Simulation summary

Within DFT-LDA, SnZn3 [Pm-3m] (remark: doubtful) is found to have an average vF of 13.50 10⁵ m/s.
MgSc2Fe [P4/mmm] (-1% (001) biaxial strain) was studied in DFT (PBEsol) (remark: doubtful), where its average vF equals 3.349 10⁵ m/s.
SrTaO2 [C2/m] (lattice fixed to that of CaTaO2) was studied in DFT (r2SCAN) (remark: doubtful), where its average vF equals 6.400 10⁵ m/s.
Within DFT (PBEsol), CdBiSeS [R3m] (remark: doubtful) is found to have an average vF of 6.031 10⁵ m/s.